Formula	Symmetry	Case	Method	Remark	Result
helium–rhenium neutral-atom pair in isolation	-	lowest electronic state found, relative to the separate atoms	scalar-relativistic CCSD(T)	not checked against measurements; lacks spin-orbit coupling, which matters here	V(r = 3.25 Å) 0.034 eV
ZrO2 + 6.25 at.% Y + 6.25 at.% Nb (cation basis), orthorhombic Pbca, antipolar	-	stress-free, one quasi-random Zr28Y2Nb2O64 cell	DFT-LDA	not checked against measurements	shortest lattice parameter of the pseudocubic cell 4.994 Å; intermediate edge length of the pseudocubic cell 5.038 Å; longest edge of the pseudocubic cell 5.212 Å
gaseous bis(bis(trimethylsilyl)amido)tin (Sn(hmds)2)	-	Sn atom (bonded to 2 N), isolated molecule	r²SCAN+rVV10	-	interatomic distance between bonded Sn and N atoms 2.09 Å
loss of one H atom from adsorbed SiHF2 to the Mo(110) surface, leaving SiF2* and H*	-	-	harmonic transition-state theory on r²SCAN+rVV10//rev-vdW-DF2	the same calculation in rev-vdW-DF2 missed its lab check on barriers	decadic logarithm of the forward rate coefficient in s⁻¹ at 200 °C 12.8; decadic logarithm of the forward rate coefficient in s⁻¹ at 300 °C 12.9; decadic logarithm of the forward rate coefficient in s⁻¹ at 400 °C 13.0; lg(k_rev/s⁻¹) at 300 °C, site-normalised, unit coverages 11.4
monoclinic gallium(III) oxide	-	copper atom occupying a gallium lattice site (CuGa), in its lowest form at each charge	HSE06 hybrid DFT	the supercell may bias an open shell's anisotropy; not checked against measurements	minimum principal component of the elastic dipole tensor for q = 0 (positive = expansive) -1.3 eV; intermediate eigenvalue of the elastic dipole tensor in charge state 0 (positive for lattice expansion) -1.2 eV; largest eigenvalue of the defect force-dipole tensor at charge 0 (positive when the defect expands the lattice) -0.8 eV
coherently strained Ti on Ag(110)	-	2 monolayers	r²SCAN+rVV10	-	Φ 3.34 eV; d_min(first layer–Ag_sub) 2.89 Å; atoms-in-molecules (AIM) charge per atom of the first layer 0.55 e; top-layer spin magnetic moment per atom (Hirshfeld, absolute value) 0.96 Bohr magnetons; top-layer ε_d relative to E_F 1.22 eV
gas-phase dissociative ionization e⁻ + SiCl2(OEt) → SiCl(OEt) + Cl⁺ + 2 e⁻	-	-	CCSD(T)//ωB97X-D3(BJ)	not checked against measurements	minimum energy thermochemically required for the reaction at 0 K 15.53 eV
the gas-phase dissociative electron attachment e⁻ + ZrCpF → ZrCp⁻ + F	-	-	CCSD(T)//ωB97X-D3(BJ)	not checked against measurements	minimum energy thermochemically required for the reaction at 0 K 6.12 eV
amorphous In-Ga-Zn oxide (In:Ga:Zn = 2:1:2)	-	O atom (bonded to 2 In, 1 Ga and 1 Zn; 3.97 Å from the defect) at interstitial H (charge -1; as H on metal; nearest metals Ga at 1.7 Å, In at 1.9 Å, In at 3.0 Å, Ga at 3.0 Å and In at 3.2 Å)	LAK on r²SCAN geometries	such values missed their lab check; a learned potential made the glass; usually not the lowest form at this charge	oxygen-17 quadrupolar coupling C_Q 2.84 MHz
gas-phase reaction GaEt3 + H2O → GaEt2(OH) + C2H6	-	-	PBE0-D3(BJ)	not checked against measurements	reaction enthalpy at 298 K -85.8 kJ mol⁻¹; reaction entropy change at 298 K, 1 bar 5 J/(mol K)
amorphous InGaZnO4	-	Ga atom (bonded to 4 O at 1.83 to 1.93 Å), defect-free, quenched sample 4	r2SCAN meta-GGA	such values missed their lab check; a learned potential made the glass	⁷¹Ga NMR quadrupolar coupling parameter C_Q 19.8 MHz; asymmetry parameter of the nuclear quadrupole interaction 0.40
OH-functionalized Si(111) surface with one group bonded to each top-layer Si	-	band of the bend of OH bonded to Si (mixed with the motion of the slab's own bonds; 9 modes per cell), 1.2 nm² cell	DFT (PBEsol)	not checked against measurements; an idealized termination; rough, from few k-points	I_IR per cell (in-plane, x + y) 790 km/mol
gas-phase abstraction Ir(MeCp)(cod) + H → Ir(cyclo[C(CH2)CHCHCHCH])(cod) + H2	-	cod: 1,5-cyclooctadiene	PBE0-D3(BJ)//ωB97X-D3(BJ)	the same calculation in ωB97M-V missed its lab check on transition metals' reaction enthalpies	enthalpy of reaction at 298 K -46.5 kJ mol⁻¹
zb-AlN:Sc with Sc on 20.8% of cation sites	-	stress-free, one quasi-random Al38Sc10N48 cell	DFT-LDA	the same calculation in HSE06 missed its lab check	theoretical bandgap (counting any defect levels) 2.94 eV
O-deficient site (V_O) with 2 H added, close to the a-Al2O3/a-InGa3Zn2O8 interface	-	0.7 Å into the amorphous Al2O3 from interface 1	HISS	one site in one model; a lower structure may be missing; the passivant doesn't stay bonded at the defect; includes a wider rearrangement of the stack; an unsure charge correction; not checked against measurements	binding energy of 2 H relative to free atoms (positive = bound), with the Fermi level at the valence band maximum of amorphous InGa3Zn2O8 12.63 eV; binding energy against dissociation into 2 free H atoms (positive = bound), at E_F = E_V + E_g/2 of amorphous InGa3Zn2O8 8.82 eV; −ΔE for the capture of 2 free H atoms, E_F at the CBM of a-InGa3Zn2O8 5.01 eV
AlSb	F-43m	intrinsic stacking fault on (111), with 10×10²⁰ free electrons per cm³	r2SCAN meta-GGA	not checked against measurements	fault energy per unit area 21.0 mJ/m²
electron-induced loss of a singly charged hydrogen cation from gas-phase Ge2H6 leaving neutral GeH2(GeH3) and 2 free electrons	-	-	B2GP-PLYP-D3(BJ)//ωB97X-D3(BJ)	not checked against measurements	minimum energy thermochemically required for the reaction at 0 K 16.99 eV
Au	Fm-3m	Rh on Au's site at the intrinsic stacking fault on (111)	RPBE on r²SCAN geometries	not checked against measurements	E_seg at the site nearest the fault plane, negative for binding 0.082 eV; E_seg at the most stable site near the fault, negative for binding 0.007 eV
W on the Al site at the (101)[010] symmetric tilt grain boundary of θ-CuAl2	-	1.08 solute atoms per nm²	LAK + Landauer transport	the same calculation in r2SCAN missed its lab check on pure metals' clean boundaries; a lower structure of the clean boundary exists; may not be converged	solute contribution to the specific grain boundary resistance 0.197 fΩ m²; specific resistance 0.874 fΩ m²; mean electron reflectivity 45.5 %; Landauer conductance per unit area 0.5211 ×10¹⁵ S/m²
hydroxylated (0001) surface of α-Al2O3 at a bridging OH coverage of 15.3 nm⁻²	-	band of the Hf-O stretch of O bonded to two Al and Hf (mixed with the skeletal bend at Al bonded to six O; Al-O stretch of O bonded to two Al and Hf; one mode per cell) at the reacting site before the step O-HfCl3* + H2O → O-HfCl2(OH)* + HCl (earlier: HfCl4 binds at O-H and loses Cl as HCl), 1.4 nm² cell	r²SCAN+rVV10	not checked against measurements	I_IR per cell (E ⊥ surface) 120 km/mol
clean W(100)	-	one impact of a neutral 25 eV He atom, incident along the normal, on a line that passes 1.46 Å from W at the top and 1.59 Å from W at the top, slab at 0 K, depths below the host's highest atom, negative above it	r²SCAN molecular dynamics	one trajectory, not a mean	instantaneous depth of the bombarding particle 12.5 fs into the trajectory 0.70 Å; instantaneous depth of the bombarding particle 15.7 fs into the trajectory 1.19 Å; instantaneous depth of the bombarding particle 34.3 fs into the trajectory 2.88 Å; instantaneous depth of the bombarding particle 44.2 fs into the trajectory 3.88 Å; instantaneous depth of the bombarding particle 52.7 fs into the trajectory 2.30 Å; instantaneous depth of the bombarding particle 78.7 fs into the trajectory -0.40 Å
coherently strained Ni on Nb(110)	-	2 monolayers	r²SCAN+rVV10	-	Φ 4.15 eV; d_min(first layer–Nb_sub) 2.53 Å; atoms-in-molecules (AIM) charge per atom of the first layer -0.42 e; top-layer spin magnetic moment per atom (Hirshfeld, absolute value) 1.07 Bohr magnetons; top-layer ε_d relative to E_F -1.79 eV
O diffusion toward the bulk at the Rh(110) surface	-	1.6 O atoms/nm², from its most stable site on the surface to that up to 2.15 Å deep	rev-vdW-DF2	-	overall activation energy (no ZPE) 3.69 eV; barrier zero-point correction ΔZPE -0.01 eV; ν_0(300 °C) 4.1e+12 s⁻¹
interstitially incorporated In in amorphous Si2N2O	-	charge 0, mean over cells' lowest sites	HSE06 on r²SCAN geometries	not checked against measurements; a learned potential made the glass; charge or spin leaves the guest in some cells; the guest binds to a flaw of the glass in some cells	formation energy with μ_In set to the energy of an isolated In atom -0.17 eV
gas-phase dissociative electron attachment e⁻ + AlMe(OH) → Al(OH) + CH3⁻	-	-	CCSD(T)//ωB97X-D3(BJ)	not checked against measurements	minimum energy thermochemically required for the reaction at 0 K 1.31 eV
[Ti(NH2O)(OH)3(H2O)](aq)	-	roughly octahedral, singlet, ligand bound by 1 O on N and 1 amine N; ligand, in any protonation state: hydroxylamine	B3LYP-D4/C-PCM with no outer waters	-	highest ν_harm 3842 cm-1
interstitial H in amorphous In-Zn oxide (In:Zn = 1:5)	-	150-atom sample no. 6, Fermi level at the conduction band minimum, against ½H2	HSE06 hybrid DFT	a learned potential made the glass; not checked against measurements	formation energy at the most stable site in charge state +1 -1.01 eV; lowest formation energy over sites at charge -1, considering only hydride configurations at -1 0.57 eV
H_fcc/Ru(0001) at θ_H = 1	-	C atom (bonded to 3 H and N; one of 8 alike) of intact adsorbed Zr(NMe2)4, coverage 0.99 per nm²	r²SCAN ΔSCF on r²SCAN+rVV10 geometries	its lab check passed, but had no case like this; partly dissociated, with a bond stretched by over 18%; a bond of the surface opens	C 1s binding energy (referenced to the Fermi level, calibrated to one measured line) 285.26 eV
the gas-phase reaction MoHCl3(NCMe)2 → MoCl2(NCMe)2 + HCl	-	NCMe: acetonitrile	ωB97M(2)//PBE0-D3(BJ)	not checked against measurements	reaction enthalpy at 298 K 94.0 kJ mol⁻¹
L12 Mg3In	-	-	r2SCAN meta-GGA	not checked against measurements	S_e,closed/S_FS (area ratio, closed electron pockets to total Fermi surface) 76 %; area fraction of open FS sheets 20 %; relative Fermi surface area of closed hole-like pockets 3 %
gas-phase dipolar dissociation e⁻ + RuI(CO)3 → RuI(CO)2⁻ + CO⁺ + e⁻	-	-	PBE0-D3(BJ)//ωB97X-D3(BJ)	not checked against measurements	minimum energy thermochemically required for the reaction at 0 K 12.74 eV
gas-phase reaction Ge(OEt)4 → Ge(OEt)3 + OEt	-	-	a collision-limit estimate on ωB97M(2)//PBE0-D3(BJ)	not checked against measurements	log10 of the upper limit to the high-pressure-limit rate constant (s⁻¹) at 200 °C -21.7; log10 of the upper limit to the high-pressure-limit rate constant (s⁻¹) at 300 °C -14.2; log10 of the upper limit to the high-pressure-limit rate constant (s⁻¹) at 400 °C -8.9